Calculated properties

Calculations on the orthorhombic Rb2O2 (013) surface [Immm, no. 71] with r2SCAN meta-GGA yield a surface energy per unit area of 0.27 J/m2.
Calculations on orthorhombic NaCuIn4 [Cmcm, no. 63] with r2SCAN meta-GGA yield a shear modulus μ of 25 GPa and an elastic modulus of 63 GPa.
Calculations on PbTeSe3 [Pnma] with HSE06 with spin-orbit coupling yield a calculated band gap of 1.16 eV.
Calculations on Ca2TiO4 [P4122] with HSE06 hybrid DFT yield a calculated band gap of 4.95 eV.
Calculations on a neutral N vacancy defect (VN) in rhombohedral Ba3MoN3 [R-3, no. 148] (N-rich) with r2SCAN meta-GGA yield an energy of formation of 2.93 eV.
With r2SCAN+rVV10, we obtain for rhombohedral Li3YS3 [R-3, no. 148] a calculated band gap of 3.35 eV.
With r2SCAN+U, we obtain for monoclinic NaCrW2O8 [P2/c, no. 13] a surface V_O formation energy of 4.20 eV.
In the lab, InP (F-43m) shows a formation enthalpy of -88.7 kJ/mol, or -0.46 eV/atom (298 K). With r2SCAN+rVV10, we obtain for wurtzite InP a formation energy per atom of -0.35 eV/atom.
With r2SCAN meta-GGA, we obtain for the monoclinic Sc3ZrO (110) surface [Cm, no. 8] a surface energy per unit area of 1.49 J/m2.
Calculations on MgAlBO4 [Pnma] with r2SCAN meta-GGA yield a r2SCAN electronic dielectric constant of 2.82.
Calculations on Mo2Si [I4/mcm] with revTPSS yield a magnetic moment per atom of 0.00 μB per atom.
With r2SCAN+rVV10, we obtain for trigonal Sb4As2Se3 [P-3m1, no. 164] a magnetic moment per atom of 0.00 μB per atom.
With r2SCAN meta-GGA, we obtain for Pa2AuZn3 [Fmmm] a ρ of 12.15 g/cm³, a formation energy ΔEcp relative to the most competing phases of 8 meV/atom, an E_coh per atom of 3.64 eV/atom and a D(EF) of 0.87 per eV per atom.
Calculations on rhombohedral RbSbF6 [R-3, no. 148] with DD-r2SCANH with spin-orbit coupling yield an energy by which the lowest direct gap exceeds the band gap with the DD-r2SCANH functional of 0.09 eV.
Calculations on the tetragonal PdCu3Au4 (110) surface [P4/mmm, no. 123] with r2SCAN meta-GGA yield a surface energy per unit area of 1.30 J/m2.
With HSE06 hybrid DFT, we obtain for tetragonal Ca2YW2O8(AsO4) [I41/a, no. 88] a Nv*K* (electrons, HSE06) of 0.8, a me* (HSE06, lightest direction) of 1.84 m_e, a HSE06 conduction-band effective mass in the heavy-mass direction of 5.30 m_e, a minimum vertical separation between the two lowest conduction bands near the CBM (HSE06) of 0.00 eV, an assured Nv*K* for electrons (HSE06) of 0.8 and an assured electron DOS mass mde calculated with the HSE06 hybrid functional of 2.08 m_e.